## Ag2Ga2SSe3 in C2, (100) surface, 10.9 Å film
PBEsol results
E$_{surf}$: 0.7 J/m2

## Cd$_2$Hg$_2$STe$_3$(010) surface in #8, 11.2 Å slab
r2SCAN results
E$_{surf}$: 0.2 J/m2

## Pt$_4$Pd$_5$Zn(110) surface in #47, 4.5 Å slab
HSE06 results
remark: doubtful: it includes the strain energy of another functional's geometry
E$_{surf}$: 1.4 J/m2

## V$_4$Pd(010) surface in #69, 8.5 Å slab
r²SCAN+D3(BJ)-ATM results
E$_{surf}$: 2.7 J/m2

## LaCoGe3 in I4mm, (100) surface, 6.5 Å film
r2SCAN results
E$_{surf}$: 1.1 J/m2

## Rb$_2$LiIrH$_6$(11$\bar{2}$0) surface in #164, 11.8 Å slab
PBEsol results
E$_{surf}$: 0.3 J/m2

## CsNa$_2$F$_3$(010) surface in #71, 6.9 Å slab
SOGGA results
remark: doubtful: it includes the strain energy of another functional's geometry
E$_{surf}$: 0.3 J/m2

## Ni2Si in P4/nmm, (100) surface, 11.9 Å film
HSE06 results
remark: doubtful: it includes the strain energy of another functional's geometry
E$_{surf}$: 2.0 J/m2

## Pt$_5$PdGe$_2$Si(010) surface in #38, 11.4 Å slab
r2SCAN results
E$_{surf}$: 1.3 J/m2

## Sr$_2$RhGa(11$\bar{2}$0) surface in #160, 8.6 Å slab
r2SCAN results
E$_{surf}$: 0.7 J/m2

## BaYBi(100) surface in #139, 7.3 Å slab
PET-OMAD-S (machine-learned potential) results
E$_{surf}$: 0.6 J/m2

## La2Au in Pnma, (001) surface, 9.4 Å film
r²SCAN+SOC results
remark: doubtful: it includes the strain energy of another functional's geometry
E$_{surf}$: 0.8 J/m2

## AgCu5 in Amm2, (110) surface, 4.4 Å film
HSE06 results
remark: doubtful: it includes the strain energy of another functional's geometry
E$_{surf}$: 1.3 J/m2

## Pd$_2$AsSe(001) surface in #14, 11.4 Å slab
HSE06 results
remark: doubtful: it includes the strain energy of another functional's geometry
E$_{surf}$: 0.7 J/m2

## NaSnF$_2$Br(010) surface in #11, 4.0 Å slab
LDA results
remark: doubtful: it includes the strain energy of another functional's geometry
E$_{surf}$: 0.2 J/m2

## Cd$_3$ZnS$_3$Te(010) surface in #8, 10.3 Å slab
LDA results
remark: doubtful: it includes the strain energy of another functional's geometry
E$_{surf}$: 0.4 J/m2

## MgZn$_2$O$_3$(11$\bar{2}$0) surface in #164, 9.0 Å slab
AM05 results
remark: doubtful: it includes the strain energy of another functional's geometry
E$_{surf}$: 2.0 J/m2

## TaPt$_2$(010) surface in #71, 9.8 Å slab
vdW-DF-cx results
remark: doubtful: it includes the strain energy of another functional's geometry
E$_{surf}$: 3.5 J/m2

## Hf$_2$TiAl$_3$(10$\bar{1}$0) surface in #194, 9.2 Å slab
PBEsol results
E$_{surf}$: 1.8 J/m2

## Ta2CN in P-6m2, (11-20) surface, 7.4 Å film
MS1 results
remark: doubtful: it includes the strain energy of another functional's geometry
E$_{surf}$: 2.8 J/m2

## Ti$_2$TaC$_2$N(10$\bar{1}$0) surface in #164, 8.0 Å slab
r2SCAN results
E$_{surf}$: 3.6 J/m2

## Mg$_5$Rh$_4$Ga$_2$(001) surface in #2, 22.4 Å slab
HSE06 results
remark: doubtful: it includes the strain energy of another functional's geometry
E$_{surf}$: 1.7 J/m2

## IrCo2Pt in P4/nmm, (100) surface, 3.7 Å film
PBEsol results
E$_{surf}$: 2.7 J/m2

## CsLiPbSe$_2$(010) surface in #12, 9.0 Å slab
HSE06 results
E$_{surf}$: 0.2 J/m2

## Mg$_3$Si$_2$(100) surface in #96, 10.4 Å slab
MS-PBEl results
remark: doubtful: it includes the strain energy of another functional's geometry
E$_{surf}$: 0.7 J/m2

## BiCl₆Li₂Rb in R3̄, #148, (112̄0) slab, d_slab = 9.9 Å
r2SCAN results
E$_{surf}$: 0.2 J/m2

## CaIr2In7 in I4/mmm, (100) surface, 9.1 Å film
HSE06 results
remark: doubtful: it includes the strain energy of another functional's geometry
E$_{surf}$: 0.9 J/m2

## Hf$_2$N$_2$O(010) surface in #11, 3.4 Å slab
r2SCAN results
E$_{surf}$: 1.4 J/m2

## Hf$_2$CrIn(110) surface in #123, 6.9 Å slab
HSE06 results
remark: doubtful: it includes the strain energy of another functional's geometry
E$_{surf}$: 1.4 J/m2

## TiNiCuAl in F-43m, (110) surface, 10.4 Å film
HSE06 results
remark: doubtful: it includes the strain energy of another functional's geometry
E$_{surf}$: 2.0 J/m2

## UAuSn in P63/mmc, (11-20) surface, 10.0 Å film
PET-OMat-S (machine-learned potential) results
E$_{surf}$: 0.8 J/m2

## La3Al3Si in Imm2, (010) surface, 8.8 Å film
HSE06 results
remark: doubtful: it includes the strain energy of another functional's geometry
E$_{surf}$: 1.2 J/m2